Calculated properties

DFT (r2SCAN) predicts that an O atom (bonded to 3 In; 2.76 Å from the defect) at two interstitial H from a split H2 (charge 0; as one H on metal and a hydroxyl; the metals nearest to either H are In at 1.8 Å, Ga at 2.6 Å, In at 2.7 Å, In at 2.7 Å and In at 2.8 Å) in amorphous In-Ga oxide (In:Ga = 2:1) (remark: such values missed their lab check; a learned potential made the glass) has a quadrupole coupling C_Q of ¹⁷O of 5.07 MHz and a field-gradient asymmetry η of 0.55. HSE06 on r2SCAN geometries predicts that an O atom (bonded to 3 In; 3.62 Å from the defect) at interstitial H (charge -1; as a hydroxyl; nearest metals In at 2.5 Å, In at 2.7 Å, In at 2.8 Å, Ga at 2.8 Å and Ga at 2.9 Å) in amorphous multicomponent oxide with In, Ga and Zn cations in a mole ratio of 10:1:1 (remark: such values missed their lab check; a learned potential made the glass; it may ionize in a larger cell; metals trap two of the electrons, and in HSE06 such forms are almost never as stable as charge +1) has a quadrupole coupling C_Q of ¹⁷O of 6.06 MHz. LAK on r2SCAN geometries predicts that an O atom (bonded to 1 Ga and 2 Zn; 2.47 Å from the defect) at an O vacancy holding one H (charge -1; as H on metal; the missing O was bonded to 1 Ga and 3 Zn; nearest metals Zn at 1.7 Å, Ga at 1.9 Å, Zn at 1.9 Å, Zn at 2.0 Å and Zn at 3.5 Å) in amorphous Ga-Zn oxide (Ga:Zn = 1:2) (remark: such values missed their lab check; a learned potential made the glass; it may ionize in a larger cell; metals trap two of the electrons, and in HSE06 such forms are almost never as stable as charge +1) has a quadrupole coupling C_Q of ¹⁷O of 4.20 MHz. LAK on r2SCAN geometries gives an O atom (bonded to 1 In and 2 Ga; 1.68 Å from the defect) at an O vacancy holding two H (charge +2; as one H on metal and a hydroxyl; the missing O was bonded to 3 In and 1 Ga; nearest metals In at 2.1 Å, In at 2.2 Å, Ga at 2.4 Å, In at 2.4 Å and Ga at 3.7 Å) in amorphous multicomponent oxide with In, Ga and Zn cations in a mole ratio of 3:2:1 (remark: such values missed their lab check; a learned potential made the glass) a quadrupole coupling C_Q of ¹⁷O of -3.53 MHz.